DFT results

## MnS2O6F2 (P-3), sheet, 3 layers
rVV10 results
remark: doubtful
hole mass (harmonic mean over directions): 6.324 m_e

## Na2AuCoO4 (Amm2), neutral O interstitial, 32-atom cell, from the pure elements
r2SCAN results
remark: not the ground state; doubtful
defect formation energy: 0.34 eV

## Tl13Na3K8 (R-3m, #166)
PBEsol results
bulk modulus: 16 GPa

## AlTa2O6 (100) surface (P4_2/mnm, #136), 4.6-Å-thick slab
LDA results
work function: 4.29 eV

## SnLiS2 (10-10) surface (R-3m, #166), 5.4-Å-thick slab
HSE06 results
theoretical band gap: 0.00 eV

## Zn3Hf2Sc (P4/mmm, #123)
HSE12s results
theoretical band gap: 0.00 eV

## h-tungsten trioxide (P6/mmm, #191), substitutional Mn on the W site (Mn_W), with 16.7% manganese
r²SCAN+rVV10 results
remark: doubtful: the moment doesn't fit the electron count, so bands are partly filled on this k-mesh
theoretical widest gap near the Fermi level: 0.779 eV
theoretical gap between filled and empty levels: 0.000 eV
measured: WO3 (hexagonal, P6/mmm): optical gap 3.17 eV (nanostructure, hydrothermal nanosheet film grown with 20% ethanol, UV-Vis Tauc plot)

## RuTi2Si2, (100) thin film, slab thickness of about 9 Å, indexed in the ordered cell, Ti atoms nearest the surface replaced with V
r2SCAN results
density of states within about 0.2 eV of the Fermi level: 0.722 states/eV per atom